DFT results

1. tetragonal Ge1 Mo2 in P4/nmm, keeping the Ti₂Ge lattice: PBEsol density of states within about 0.2 eV of the Fermi level 0.803 states/eV per atom
2. tetragonal Cu1 Pt5 in P4/mmm: r²SCAN density of states within about 0.2 eV of the Fermi level 1.403 states/eV per atom, Drude plasma energy (mean over directions) 6.823 eV, Drude plasma energy (in the basal plane) 7.254 eV, Drude plasma energy (along c) 5.867 eV, resistivity times mean free path, ρλ (mean over directions) 5.284 10⁻¹⁶ Ω m², resistivity times mean free path, ρλ (in the basal plane) 4.659 10⁻¹⁶ Ω m²
3. orthorhombic C4 Ta3 Ti1 in Pmmm: r2SCAN+SOC density of states within about 0.2 eV of the Fermi level 0.324 states/eV per atom
4. rhombohedral Co3 Cu1 Nb1 Ta1 in R3m, +3% (0001) biaxial strain: r²SCAN density of states within about 0.2 eV of the Fermi level 1.001 states/eV per atom, energy relative to the unstrained cell 29.23 meV/atom, mean in-plane stress, positive in tension 11.84 GPa